First-principles data

- tetragonal LaBaF5 in P4/mmm: HSE06 hybrid DFT atomic volume 15.7 Å3/atom